DFT results

With RPBE//rev-vdW-DF2, we obtain for the surface step (CH₃)₃CNH₂* + O* → CH₃C(CH₂)(CH₃)NH₂* + OH* on the (110) face of tungsten (remark: not checked against measurements) a reaction energy (each species adsorbed separately) of 0.91 eV. Calculations on the reaction SiHSiH3(g) + H* → SiH2(SiH3)* (insertion in a surface bond) at a surface Si atom at a step's edge on stepped Si(001)-2x1:H surface, SB steps, no rebonding at the edge (surface cell area 4.73 nm²) with rev-vdW-DF2//r2SCAN+rVV10 (remark: not checked against measurements; a structure isn't fully relaxed) yield a reaction energy (from the separated reactants to the product) of -2.37 eV.